CaTiIr (space group #129) | r2SCAN | optical absorption per unit volume of a small spherical particle in water between 400 and 700 nm 17 μm²/μm³ | optical absorption per unit volume of a small spherical particle in water between 700 and 1350 nm 5.6 μm²/μm³
CeRu₃Si₂ (space group #191) | r2SCAN | optical absorption per unit volume of a small spherical particle in water between 400 and 700 nm 15 μm²/μm³ | optical absorption per unit volume of a small spherical particle in water between 700 and 1350 nm 4.4 μm²/μm³
Zr₆Ga₂B (space group #189) | r2SCAN | optical absorption per unit volume of a small spherical particle in water between 400 and 700 nm 16 μm²/μm³ | optical absorption per unit volume of a small spherical particle in water between 700 and 1350 nm 4.5 μm²/μm³
LiBaAgAs₂ (space group #119) | r2SCAN | optical absorption per unit volume of a small spherical particle in water between 400 and 700 nm 11 μm²/μm³ | optical absorption per unit volume of a small spherical particle in water between 700 and 1350 nm 2.9 μm²/μm³
In₁₄GaBi (space group #123) | r2SCAN | optical absorption per unit volume of a small spherical particle in water between 400 and 700 nm 4.4 μm²/μm³ | optical absorption per unit volume of a small spherical particle in water between 700 and 1350 nm 1.1 μm²/μm³
Ba3Au4P2 (space group C2/m) | r²SCAN+rVV10 | optical absorption per unit volume of a small spherical particle in water between 400 and 700 nm 17 μm²/μm³ | optical absorption per unit volume of a small spherical particle in water between 700 and 1350 nm 6.5 μm²/μm³
SrPd₆Si₄ (space group #187) | r2SCAN | optical absorption per unit volume of a small spherical particle in water between 400 and 700 nm 20 μm²/μm³ | optical absorption per unit volume of a small spherical particle in water between 700 and 1350 nm 5.5 μm²/μm³
ZrPd₂P₂ (space group #164) | r2SCAN | optical absorption per unit volume of a small spherical particle in water between 400 and 700 nm 16 μm²/μm³ | optical absorption per unit volume of a small spherical particle in water between 700 and 1350 nm 8.8 μm²/μm³
Sc2ReB6 (space group Pbam) | r2SCAN | optical absorption per unit volume of a small spherical particle in water between 400 and 700 nm 11 μm²/μm³ | optical absorption per unit volume of a small spherical particle in water between 700 and 1350 nm 5.2 μm²/μm³
rock-salt GdS | r2SCAN | optical absorption per unit volume of a small spherical particle in water between 400 and 700 nm 58 μm²/μm³ | optical absorption per unit volume of a small spherical particle in water between 700 and 1350 nm 5.8 μm²/μm³
MgSc2Zr3N6 (space group C2/m) | r2SCAN | optical absorption per unit volume of a small spherical particle in water between 400 and 700 nm 9.7 μm²/μm³ | optical absorption per unit volume of a small spherical particle in water between 700 and 1350 nm 32 μm²/μm³
Au₅GaSb (space group #123) | r2SCAN | optical absorption per unit volume of a small spherical particle in water between 400 and 700 nm 19 μm²/μm³ | optical absorption per unit volume of a small spherical particle in water between 700 and 1350 nm 2.3 μm²/μm³
LiCa₂Pt₄Ge₃ (space group #115) | r2SCAN | optical absorption per unit volume of a small spherical particle in water between 400 and 700 nm 25 μm²/μm³ | optical absorption per unit volume of a small spherical particle in water between 700 and 1350 nm 6.8 μm²/μm³
La2Cu5Ga3 (space group Ibam) | r2SCAN | optical absorption per unit volume of a small spherical particle in water between 400 and 700 nm 25 μm²/μm³ | optical absorption per unit volume of a small spherical particle in water between 700 and 1350 nm 4.6 μm²/μm³
Mg₆Ni₂In (space group #71) | r2SCAN | optical absorption per unit volume of a small spherical particle in water between 400 and 700 nm 13 μm²/μm³ | optical absorption per unit volume of a small spherical particle in water between 700 and 1350 nm 4.0 μm²/μm³
CaCu₂Al₁₀ (space group #69) | r2SCAN | optical absorption per unit volume of a small spherical particle in water between 400 and 700 nm 6.6 μm²/μm³ | optical absorption per unit volume of a small spherical particle in water between 700 and 1350 nm 1.9 μm²/μm³